Computed values

Within r2SCAN+rVV10, an isolated Mo atom on a graphene sheet under 1.5% in-plane biaxial tensile strain (remark: functionals disagree on its spin) is found to have a distance to the nearest C atom (at its lowest site) of 2.45 Å, a height above the clean surface's outermost atom (at its lowest site) of 2.50 Å, a Bader charge (at its lowest site) of 0.31 e and a magnitude of its Hirshfeld spin moment (at its lowest site) of 5.27 μB. The etch step (*O)3SiF + HCl(g) + NH3(g) → (*O)2SiClF + *OH + NH3(g) (HCl breaking the Si-O back bond, with NH3 as the proton's relay) on α-cristobalite SiO2(101) at a single-silanol coverage of 4.9 groups/nm² (1.63 nm² cell) was studied in RPBE//r2SCAN+rVV10 (remark: r2SCAN+rVV10 missed its lab check on barriers; a higher saddle may lie on the way; the product is barely a minimum; the saddle covers only a later part of the step; the saddle covers only part of the step), where its reverse barrier (from the adsorbed products) equals 0.08 eV. Si on Zr's site in monoclinic ZrO2 [P21/c] (charge -1, C1 symmetry, local vibrational mode: the 2nd highest of 2, mainly a stretch of O-Si) was studied in r2SCAN (remark: its lab check passed, but had no case like this; may lie within the host's longitudinal optical band), where its harmonic wavenumber equals 845 cm-1 and its harmonic wavenumber (³⁰Si in place of ²⁸Si at the defect's Si) equals 839 cm-1. Within LAK on r2SCAN geometries, a Ga atom (bonded to 4 O at 1.82 to 1.90 Å) in amorphous In-Ga-Zn-O (In:Ga:Zn = 2:1:3) (defect-free, quenched sample 4) (remark: such values missed their lab check; a learned potential made the glass; the sign means little, as η is near 1) is found to have a quadrupole coupling C_Q of ⁷¹Ga of 14.0 MHz. An Y vacancy in cubic yttrium oxide (on the Y site with 6 O neighbours at a mean 2.28 Å, net spin 2 μB at charge +1 and 1 μB at charge 0) was studied in r2SCAN (remark: such values missed their lab check), where its effective phonon energy (charge +1, along the +1/0 configuration coordinate) equals 38 meV, its relaxation energy (charge 0, from the geometry of charge +1) equals 0.58 eV, its Huang Rhys factor (charge 0, from the geometry of charge +1) equals 11, its effective phonon energy (charge 0, along the +1/0 configuration coordinate) equals 42 meV and its emission width at 0 K (electron capture at charge +1) equals 0.44 eV. Within PBEsol, zinc blende Zn0.67Mg0.33O with La on 4.17% of the cation sites and compensating vacancies on 2.08% of the cation sites (stress-free, one quasi-random Zn29Mg16La2O48 cell) (remark: not checked against measurements) is found to have a lattice constant a of 4.583 Å. A surface O atom (bonded to H and Zn, and to Hf of the adsorbate; donating an H bond to O; 0.5 Å above the adsorbate-free surface's top heavy atom; one of 2 alike) beside intact adsorbed HfCp(NMe2)3 on hydroxylated (0001) slab of wurtzite ZnO (bridging OH: 5.6 nm⁻²) (coverage 0.92 per nm²) was studied in r2SCAN+rVV10 (remark: the slab has an unscreened polarization field; partly dissociated, with a bond stretched by over 18%; a bond of the surface opens), where its bond length O-H equals 0.98 Å, its bond length O-Zn equals 1.96 Å, its bond length O-Hf (to the adsorbate) equals 2.17 Å and its hydrogen-bond length from H to its acceptor (donated to O) equals 1.87 Å. Within DD-RSH-CAM, Bi on the Al site in ordered AlSb0.5As0.5 [#115] (an ordered alloy) (remark: spin-orbit coupling matters here, and is left out; a charge may not be stable) is found to have a transition level above valence band (+2/+1) of 0.21 eV and a transition level below conduction band (+2/+1) of 1.21 eV. A Cl atom (in Cl3Ta; bonded to Ta) of reacted TaCl5 (split into Cl3Ta (on Co and Si), Cl (on Si) and Cl (on Co and Si)) on clean CoSi2(111) surface with Si–Co–Si trilayer termination (coverage 0.91 per nm²) was studied in RPBE ΔSCF on r2SCAN+rVV10 geometries (remark: not checked against measurements; other products may be lower), where its core-level Cl 2p3/2 binding-energy shift (relative to Cl bonded to Ta in gaseous TaCl5, a mean over 5 such atoms, after adding the adsorbate-free surface's work function) equals -2.72 eV. O-deficient orthorhombic Pca2_1 ZrO2 with uncompensated vacancies on 1.56% of the O sites ((111) film at -2% biaxial strain, Zr32O63 cell, uniform polarization reversal through the tetragonal structure) was studied in r2SCAN (remark: the same calculation in r2SCAN+rVV10 missed its lab check; real films switch at far lower fields), where its intrinsic coercive field from the path's steepest slope (forward) equals 7.9 MV/cm and its intrinsic coercive field from the path's steepest slope (backward) equals 8.0 MV/cm. Within HSE06 on r2SCAN geometries, an In atom (bonded to 6 O; 3.93 Å from the defect) at an O vacancy holding two H (charge 0; as two H on metals; the missing O was bonded to 2 In and 2 Zn; nearest metals Zn at 2.1 Å, In at 2.3 Å, In at 2.5 Å, In at 3.0 Å and Zn at 3.3 Å) in indium zinc oxide (amorphous, 2 In per 1 Zn) (remark: such values missed their lab check, which had only other elements; a learned potential made the glass; includes a lasting rearrangement of the glass) is found to have a quadrupole coupling C_Q of ¹¹⁵In of 145 MHz. gaseous Nb(O)H(OiPr)2 (name: hydridodiisopropoxooxoniobium) was studied in PBE0-D3(BJ)//ωB97X-D3(BJ) (remark: not checked against measurements), where its vertical ionization energy equals 9.83 eV, its adiabatic ionization energy (the cation is rearranged) equals 6.94 eV, its adiabatic electron affinity equals 0.49 eV and its anion vertical detachment energy equals 1.30 eV. SiH3CH3 on the Si-terminated tetragonal WSi2(112) surface at an initial F coverage of 16.9 atoms/nm² (1.24 nm² cell) was studied in rev-vdW-DF2 (remark: the surface itself rearranges; the layer rearranges into a lower form than its reference; the layer has a lower arrangement that the search missed; may include a further rebuilding of the surface), where its net Bader charge on the adsorbate equals 0.05 e, its work function change on adsorption equals -0.23 eV and its highest harmonic wavenumber of the adsorbate equals 3034 cm-1. A neutral N atom on P's site in clean InP(110) surface (1.47 nm² cell) was studied in r2SCAN+rVV10, where its mean length of the N atom's bonds to the host (in the top atomic layer) equals 2.11 Å, its mean length of the N atom's bonds to the host (in the second atomic layer) equals 2.22 Å, its mean length of the N atom's bonds to the host (in the third atomic layer) equals 2.24 Å, its mean length of the N atom's bonds to the host (in the fourth atomic layer) equals 2.23 Å and its mean length of the N atom's bonds to the host (in the sixth atomic layer) equals 2.24 Å. Within HSE06 on r2SCAN geometries, W on Si's site at the 90° Shockley partial in silicon [#227] (Burgers vector 1/6⟨112⟩, line along ⟨110⟩, glide plane (111), core structure: glide set, with the double-period reconstruction, one defect per 15.4 Å of line) (remark: not checked against measurements) is found to have a most stable charge state (at the core, Fermi level at mid-gap) of -1 e, a most stable charge state (in the bulk, Fermi level at mid-gap) of 0.00 e, a transition level above the bulk valence band (0/-1, at the core) of 0.54 eV and a transition level above the bulk valence band (0/-1, in the bulk) of 1.11 eV. Within PBEsol on HSE06 geometries, Ag at an interstitial site in alpha-alumina [#167] (charge 0, spin 1/2, about C3 symmetry, nucleus: O with 4 Al at 1.92 to 2.11 Å and 1 Ag at 2.27 Å, 4.03 Å from the atom with the most spin, mean of 3 alike) (remark: this charge is never the stable one) is found to have an isotropic ¹⁷O hyperfine coupling a of -13.5 MHz, an axial ¹⁷O hyperfine coupling b (A∥ = a + 2b) of -1.19 MHz, a quadrupole coupling eQVzz/h of ¹⁷O of 1.79 MHz and a net spin on the atom (in its Voronoi cell) of 0.009 electrons. The recoil ejection of N from the surface of (10-10) face of GaN with no adsorbed species (kick along the outward normal to the N atom, which has 4 N-Ga bonds to the surface and lies 0.91 Å below the highest atom, 0.99 nm² cell at 0 K, one trajectory after a recoil of 9.16 eV) was studied in r2SCAN molecular dynamics, where its force pulling the N back (at 4.89 fs) equals 2.54 eV/Å, its force pulling the N back (at 10.14 fs) equals 2.88 eV/Å, its force pulling the N back (at 14.96 fs) equals 4.48 eV/Å, its force pulling the N back (at 21.94 fs) equals 2.51 eV/Å, its force pulling the N back (at 30.68 fs) equals 2.41 eV/Å and its force pulling the N back (at 42.5 fs) equals 1.72 eV/Å. Si3H8* → SiH3SiHSiH3* + H* on NiSi(111), Ni/Si termination, 1.9 OCH(CH3)CH2NMe2 per nm² precoverage (1.54 nm² cell, dmap: 1-dimethylamino-2-propoxide) was studied in harmonic transition-state theory on optB88-vdW//rev-vdW-DF2 (remark: the same calculation in rev-vdW-DF2 missed its lab check on clean surfaces' barriers; the layer has a lower arrangement that the search missed; any barrier to entering the layer is left out), where its log10 of the reaction probability per collision from the gas (300 °C, if the layer doesn't block it) equals -0.1. The reaction S-S + H2O → S-OH + H-S of one molecule with one S-S bond in GeS2 (amorphous) (at one 2.05 Å bond picked as typical, with the attacked S bonded to 1 S and 1 Ge, and the leaving S to 1 S and 1 Ge at an angle of 101° to the bond) was studied in r2SCAN+rVV10 (remark: this method missed its lab check on reaction energies; a learned potential made the glass), where its free energy of reaction (each gas at 1 bar, 25 °C) equals 1.16 eV, its free energy of reaction (each gas at 1 bar, 400 °C) equals 1.73 eV and its free energy of reaction (each gas at 1 bar, 900 °C) equals 2.44 eV. H abstraction from adsorbed AlH3(N(CH3)3) to give adsorbed AlH2(N(CH3)3) and adsorbed H on Ru(0001) with 9.8 O nm⁻² preadsorbed (1.02 nm² cell) was studied in optB88-vdW//rev-vdW-DF2 (remark: the same calculation in rev-vdW-DF2 missed its lab check on clean surfaces' barriers; it may split as it lands; the layer rearranges into a higher form than its reference, and a lower one may exist), where its activation barrier from the adsorbed reactant equals 0.52 eV. the step Ir(acac)3* → Ir(CH3C(O)CC(CH3)O)(acac)2* + H* on the (111) face of iridium precovered by 15.5 Zn atoms per nm² (1.61 nm² cell, acac: acetylacetonate) was studied in optB88-vdW//rev-vdW-DF2 (remark: the same calculation in rev-vdW-DF2 missed its lab check on clean surfaces' barriers; the barrier may be too high, as the path starts above the reactants' lowest state; it binds differently on the clean surface), where its energy of the transition state less that on the clean surface, both relative to the gas equals 3.38 eV. The band of the rock of NH2 bonded to Hf and Si (mixed with the twist of NH2 bonded to Hf and Si; one mode per cell) at the reacting site after the step N-H* + HfCl4 → N-HfCl3* + HCl on NH2/NH-terminated β-Si3N4(0001) (6.0 NH2 nm⁻², 6.0 NH nm⁻²) (1.5 nm² cell) was studied in rev-vdW-DF2 (remark: such values missed their lab check in r2SCAN+rVV10; the product may have lower forms), where its harmonic wavenumber equals 831 cm-1. Within r2SCAN, an O atom (bonded to 1 In and 2 Ga; 3.58 Å from the defect) at an O vacancy holding one H (charge -1; as H on metal; the missing O was bonded to 1 In and 2 Ga; nearest metals In at 1.8 Å, Ga at 1.8 Å, Ga at 2.4 Å, Zn at 2.8 Å and In at 2.9 Å) in amorphous In-Ga-Zn-O (In:Ga:Zn = 2:3:1) (remark: such values missed their lab check; a learned potential made the glass; metals trap two of the electrons, and in HSE06 such forms are almost never as stable as charge +1) is found to have a quadrupole coupling C_Q of ¹⁷O of 4.58 MHz and a field-gradient asymmetry η of 0.19. An N atom (bonded to 2 C and Hf) of intact adsorbed Hf(NEtMe)4 on AlN(10-10) (clean surface) (coverage 0.59 per nm²) was studied in HSE06 ΔSCF on r2SCAN+rVV10 geometries (remark: not checked against measurements; partly dissociated, with a bond stretched by over 18%; at best metastable, as a reacted form is lower), where its core-level N 1s binding-energy shift (relative to N bonded to 2 C and Hf in gaseous Hf(NEtMe)4) equals 0.17 eV. A defect pair of F on the O site and Si on the La site in A-lanthanum oxide (charge +2, on the O site with 6 La at 2.73 Å, atom: Si with 4 O at 1.65 to 1.68 Å, part of the defect) was studied in r2SCAN ΔSCF (remark: such values missed their lab check; the frozen core may make Si's shifts 10 to 20% too large), where its core-level Si 2p binding-energy shift (relative to Si on La's site at charge +1) equals 0.09 eV, its initial-state part of the Si 2p shift (relative to Si on La's site at charge +1) equals 0.09 eV and its final-state (screening) part of the Si 2p shift (relative to Si on La's site at charge +1) equals 0.00 eV. an N dangling bond (backed by three Ga) near the interface of Al2O3 on GaN(0001) (1.1 Å into the GaN from interface 2, the N face, (000-1), of GaN against Al2O3, total charge 0, reaction: N• + H2 → N-H + H) was studied in r2SCAN+rVV10 (remark: one path at one site in one model; not checked against measurements), where its reaction energy from separated reactants to separated products equals -0.14 eV. Within HSE06 on r2SCAN geometries, an O atom (bonded to 2 In, 1 Ga and 1 Zn; to 1 In, 1 Ga and 1 Zn without the defect; 3.84 Å from the defect) at an O vacancy (charge 0; the missing O was bonded to 1 In, 1 Ga and 1 Zn; nearest metals In at 1.8 Å, Ga at 2.5 Å, Zn at 2.6 Å, Zn at 2.7 Å and In at 3.3 Å) in amorphous In-Ga-Zn oxide (In:Ga:Zn = 3:2:1) (remark: such values missed their lab check; a learned potential made the glass; it may ionize in a larger cell) is found to have a quadrupole coupling C_Q of ¹⁷O of -4.28 MHz. Within r2SCAN, B on Ta's site in amorphous Ni50Ta50 (mean over sites) (remark: not checked against measurements; a learned potential made the glass; only 1 site gave a value; sites were chosen for an easy hop of the host's atom) is found to have a barrier to hop into a neighbouring Ta vacancy of 0.93 eV. Within TASK, near-interface N_Si–H complex in SiO2/Si(001) model 3 (0.8 Å into the amorphous SiO2 from interface 1) (remark: one site in one model; shallow levels aren't counted) is found to have a stable charge across the gap of Si of 0.00 e. Within LAK on r2SCAN geometries, a Ga atom (bonded to 6 O at 1.91 to 2.15 Å) in indium gallium oxide (amorphous, 1 In per 2 Ga) (defect-free, quenched sample 7) (remark: such values missed their lab check; a learned potential made the glass) is found to have a quadrupole coupling C_Q of ⁷¹Ga of 19.6 MHz. An O atom (bonded to 2 Ga and 1 Zn; 3.42 Å from the defect) at an O vacancy (charge 0; the missing O was bonded to 1 Ga and 2 Zn; nearest metals Ga at 1.5 Å, Zn at 1.6 Å, Zn at 2.5 Å, Ga at 3.2 Å and Ga at 3.5 Å) in gallium zinc oxide (amorphous, 5 Ga per 1 Zn) was studied in LAK on r2SCAN geometries (remark: such values missed their lab check; a learned potential made the glass), where its quadrupole coupling C_Q of ¹⁷O equals 5.18 MHz. Within HSE06 ΔSCF, a Ga atom (bonded to 5 O at 1.95 to 2.23 Å and 1 Ga at 2.61 Å; 1.9 Å from the defect's centre; 2.1 Å into the β-Ga2O3 from the interface) at an O vacancy (charge 0; 0.8 Å into the β-Ga2O3 from the interface) in a stack of amorphous Al2O3 on (-201) β-Ga2O3 (remark: atoms' shifts narrowly missed their lab check; one small model of the interface; the glass has partly ordered) is found to have a core-level Ga 2p binding-energy shift (relative to the mean line inside the β-Ga2O3 without the defect) of -0.30 eV.